DFT results

| Crystal | Space group | Theory | Average volume per atom [Å³ per atom] |
|---|---|---|---|
| HfTiN | P3m1, No. 156 | MS2 | 13.9 |